r2SCAN gives oxygen on the sulfur site in Cu3NbS2Te2 in Cmm2 (1 of 8 replaced) a cell length a of 7.927 Å, a unit-cell parameter b of 8.298 Å, a c-axis lattice parameter of 5.716 Å, a mean dopant-site bond length (CN = 4) of 2.325 Å and a relative change in volume per atom of 0.089 %.
HSE06 predicts that GaAlAsSb(100) in Pmm2 (18.8 Å thin film) has a calculated band gap of 1.15 eV.
PBEsol predicts that a (010) film of RuIrCo3 (about 7 Å thick (on the ordered crystal's own axes), with Mn for the outermost Co) (remark: doubtful) has a magnetization M of 0.61 μB per atom.
r2SCAN gives cadmium on the silver site (site 4 of 5) in Ag5Al3 in R3m (1 of 20 replaced) a cell length a of 2.925 Å, a c-axis lattice parameter of 54.39 Å, a mean dopant-site bond length (CN = 12) of 2.913 Å and a relative change in volume per atom of 0.581 %.
r2SCAN predicts that tin on the aluminum site (10-fold site) in Fe3Al4 in C2/m (8.33% Sn substitution) has a mean density of states in a window of roughly ±0.4 eV centred on E_F of 0.412 states/eV per atom, a spin polarization near the Fermi level of -37.80 %, a net μ_spin per cell of 17.48 μB and a largest on-site spin moment of 2.324 μB.
HSE03 predicts that a neutral vacancy on the manganese sublattice (14-fold site) in Mn4C in Pm-3m (40-site supercell) has a mean density of states in a window of roughly ±0.4 eV centred on E_F of 0.560 states/eV per atom, a spin polarization near the Fermi level of -55.65 %, a net μ_spin per cell of 115 μB and a largest on-site spin moment of 4.281 μB.
r²SCAN+rVV10 gives a neutral vacancy on the titanium sublattice (site 1 of 4) in Ti8Al3 in C2/m (33-site supercell) a mean density of states in a window of roughly ±0.4 eV centred on E_F of 1.004 states/eV per atom.
r²SCAN+D3(BJ) gives neutral antisite sulfur on the molybdenum sublattice in NbMoS2Se2 in P-6m2 (24-atom supercell, referenced to the pure elements) an E_form of 4.82 eV.
PBEsol gives MgPd5Al4(110) in P4/mmm (6.4 Å thin film) a surface formation energy of 1.38 J/m^2.
HSE06 gives the (11-20) surface of Co3PdNi2 in P3m1 (5.1 Å film) (remark: doubtful: the cells may be in different spin or electronic states, so their differences needn't come from the stated change) a mean density of states in a window of roughly ±0.2 eV centred on E_F of 0.252 states/eV per atom and a spin polarization near the Fermi level of 17.39 %.
HSE06 predicts that RbPbTlBr6(11-20) in P312 (7.5 Å thin film) has a calculated band gap of 2.91 eV.
MGGAC predicts that Pd8AuIn2(001) in Immm (12.0 Å thin film) has a mean density of states in a window of roughly ±0.2 eV centred on E_F of 0.653 states/eV per atom.
PBEsol+DMFT gives Pt6Ni5P(010) in Immm (10.4 Å thin film) a largest paramagnetic-state d-shell local moment at long times of 0.779 μB, a maximum short-time (τ = 0) d-shell moment of 1.071 μB and an effective mass enhancement of 2.653.
HSEsol predicts that ruthenium on the silicon site (site 1 of 3) in Mg9Si5 in P63/m (1 of 10 replaced) has a mean density of states in a window of roughly ±0.4 eV centred on E_F of 0.225 states/eV per atom.
r²SCAN+SOC gives a neutral vacancy on the nitrogen sublattice (next to 3 Al and 1 In) in In2Al3N5 in C2 (30-atom supercell, referenced to the pure elements) (remark: doubtful: it includes the strain energy of another functional's geometry) an E_form of 4.79 eV.
HSE06 predicts that rhombohedral Ni3Se2(10-10) (10.3 Å thin film) has a calculated band gap of 0.00 eV.
r²SCAN+D4 gives CdHg3ZnSe5(100) in Imm2 (8.5 Å thin film) a conduction band minimum below the vacuum level of 4.56 eV.
HSE06 gives arsenic on the germanium site in Al2GeS in I-42d (1 of 8 replaced) (remark: doubtful) a net μ_spin per cell of 0.000 μB and a largest on-site spin moment of 0.000 μB.
HISS gives sulfur on the selenium site (site 2 of 2) in Y8CuSe7 in I4/mmm (1 of 14 replaced) a mean density of states in a window of roughly ±0.4 eV centred on E_F of 0.362 states/eV per atom.
r²SCAN+SOC gives VW3 in Immm a cell volume per atom of 15.2 A^3/atom.
HSE12s predicts that a neutral vacancy on the indium sublattice (site 5 of 6) in In6GaTe4Se3 in Cm (42-site supercell) has a mean density of states in a window of roughly ±0.4 eV centred on E_F of 0.301 states/eV per atom.
BEEF-vdW predicts that Fe5GaSn2 in Cmmm has a mean density of states in a window of roughly ±0.4 eV centred on E_F of 0.959 states/eV per atom, a spin polarization near the Fermi level of -50.66 % and a largest on-site spin moment of 2.491 μB.
vdW-DF-C09 gives Ni substituting for Pd in Y3PdAg2 in P4/mmm (1 in 4) a mean density of states in a window of roughly ±0.4 eV centred on E_F of 0.781 states/eV per atom.
r2SCAN gives a neutral vacancy on the nitrogen sublattice in TiNb3CN3 in Pm-3m (32-site supercell) a mean density of states in a window of roughly ±0.4 eV centred on E_F of 0.428 states/eV per atom.
HSE12s gives the (11-20) surface of SrAu2Ga2Sn in P-3m1 (6.8 Å film) an electron work function of 3.73 eV.
r2SCAN gives silver on the strontium site (site 2 of 2) in NaSr2TlCl6 in R3 (1 of 8 replaced) a net μ_spin per cell of 1 μB and a largest on-site spin moment of 0.329 μB.
PBEsol predicts that Pb substituting for La in La2NiO4 in Cmce (12.5% Pb) has a mean density of states in a window of roughly ±0.4 eV centred on E_F of 0.223 states/eV per atom and a spin polarization near the Fermi level of -30.21 %.
r2SCAN predicts that a neutral vacancy on the tin sublattice (4-fold site) in La2Rh4CuSn3 in P-4m2 (30-site supercell) has a mean outward relaxation of the nearest neighbours around the defect of -0.790 Å and a maximum displacement of a host atom from its unrelaxed position of 0.800 Å.
r2SCAN predicts that La8Al2Sb2SeS3 in C2/m has a cell volume per atom of 30.3 A^3/atom.
BEEF-vdW gives a (001)-oriented film of Mn3Co2 (thickness ≈ 9 Å, indexed as {11-21} in the underlying hexagonal cell, Ni substituted for the outermost Co) (remark: doubtful) a magnetization M of 0.73 μB per atom.
r²SCAN+rVV10 predicts that arsenic on the bismuth site in BiInMn2O6 in R3 (1 of 4 replaced) has a substitution energy of 1.45 eV.
PET-OMat-S+D3(BJ) (machine-learned potential) gives In4Ga3As4Sb3 in R3m a bulk modulus of 50 GPa.